Calculated properties

Calculations on an isolated Mn adatom on single-layer MoSe$_2$ with transition-state theory on r2SCAN+rVV10 (remark: this method missed its lab check on barriers) yield a rate per path of hopping in the easiest direction (25 °C) of 9.4e+08 s⁻¹, a rate per path of hopping in the easiest direction (100 °C) of 5e+09 s⁻¹, a rate per path of hopping in the easiest direction (250 °C) of 3.4e+10 s⁻¹ and a rate per path of hopping in the easiest direction (400 °C) of 1e+11 s⁻¹.
Calculations on one CO molecule in amorphous-phase As$_2$Se$_3$ (at one cell's lowest site, centred 3.2 Å from the nearest atom of the undisturbed glass, closest contact O to As 3.23 Å) with PBE0-D3(BJ) on r2SCAN+rVV10 geometries (remark: not checked against measurements; a learned potential made the glass) yield a solution energy (from the free gas, negative if bound) of -0.28 eV.
Calculations on the surface reaction of adsorbed NH$_2$ with adsorbed O, giving adsorbed NH and OH, on the mixed Sc/Si-terminated (010) face of ScSi with axes ordered c < a < b with optB88-vdW//rev-vdW-DF2 (remark: the same calculation in rev-vdW-DF2 missed its lab check) yield an activation barrier from the separately adsorbed reactants of 1.17 eV.
With r2SCAN+rVV10, we obtain for an N atom (in C8H24N4Ta; bonded to 2 C and Ta; one of 4 alike) of the adsorbed product of the step O-H* + Ta(NMe2)5 → O-Ta(NMe2)4* + HNMe2 on hydroxylated anatase TiO$_2$(001) at a terminal OH coverage of 4.7 nm⁻² (coverage 0.78 per nm²) (remark: the real surface's full reconstruction is left out; the product may have lower forms) a bond length N-C of 1.45 Å, a bond length N-Ta of 1.95 Å and a height above the adsorbate-free surface's top heavy atom of 2.5 Å.
Calculations on a C atom (bonded to 2 H at 1.08 to 1.10 Å and 2 Si at 1.95 to 1.98 Å; bonded to the added H; 0.7 Å into the amorphous SiO2 from the interface at the Si face (0001) of 4H-SiC) at interstitial H (charge +1; 1.1 Å into the amorphous SiO2 from the interface at the Si face (0001) of 4H-SiC) in a stack of SiO2 on the polar faces of 4H-SiC with PBEsol ΔSCF on HSE06 geometries (remark: atoms' shifts narrowly missed their lab check; one small model of the interface) yield a core-level C 1s binding-energy shift (relative to the same atom without the defect) of 0.44 eV, an initial-state part of the C 1s shift (relative to the same atom without the defect) of -0.05 eV and a final-state (screening) part of the C 1s shift (relative to the same atom without the defect) of 0.49 eV.
Calculations on As dopant replacing Si at the Frank partial bounding an intrinsic stacking fault in silicon [No. 227] (Burgers vector 1/3⟨111⟩, line along ⟨110⟩, fault plane (111), core structure: 5/7 ring, with every atom fourfold, one defect per 15.4 Å of line) with r²SCAN (remark: this method missed its lab check) yield a binding energy to the dislocation (positive if they attract, charge +1) of 0.35 eV.
Calculations on a surface Hf atom (bonded to 6 O, and to I of the adsorbate; 1.3 Å below the adsorbate-free surface's top heavy atom) beside reacted HI (split into I (on Hf) and H (on O)) on bare (-111) surface of monoclinic HfO$_2$ (coverage 0.76 per nm²) with PBEsol ΔSCF on r2SCAN+rVV10 geometries (remark: its lab check passed, but had no case like this; other products may be lower; less sure for a transition metal in a compound) yield a core-level Hf 4f7/2 binding-energy shift (relative to the substrate's own line) of 0.01 eV.
With binary-encounter-Bethe (BEB) theory on G0W0 levels//ωB97X-D3(BJ), we obtain for gaseous SbBr2(NH2) (name: amidodibromoantimony) (remark: not checked against measurements) an electron-impact ionization rate coefficient (Maxwellian electrons, kT = 2 eV) of 6e-16 m³/s, an electron-impact ionization rate coefficient (Maxwellian electrons, kT = 3 eV) of 4.7e-15 m³/s, an electron-impact ionization rate coefficient (Maxwellian electrons, kT = 5 eV) of 2.8e-14 m³/s and an electron-impact ionization rate coefficient (Maxwellian electrons, kT = 10 eV) of 1.3e-13 m³/s.